Fe7Co2 in P-3m1, no. 164, (10-10) surface, 10.3 Å thick layer / HSE06 / calculated band gap Eg 0.00 eV
InBiO4 in Cmmm, no. 65 / HSE06 / calculated band gap Eg 0.74 eV
hcp Y / HSE06 / calculated band gap Eg 0.00 eV; vs measured: band gap = 0 eV (α, a metal, no gap)
LaRhNiSnAs in P4/nmm, no. 129 / PBEsol / calculated band gap Eg 0.00 eV